(110)-oriented tetragonal Al₄GaN₅ surface (#87), d_slab = 4.6 Å
functional: r²SCAN
E_vac − E_VBM: 5.32 eV

Tl2PdHgCl6 (C2/m), (100) surface, 10.3 Å film
functional: LDA
E_vac − E_VBM: 6.14 eV

Cd2OSe (Cmc21), (100) surface, 7.5 Å film
functional: r²SCAN
E_vac − E_VBM: 6.08 eV

(100)-oriented orthorhombic AsGaIn₄P₄ surface (#44), d_slab = 4.1 Å
functional: HSE06
E_vac − E_VBM: 5.59 eV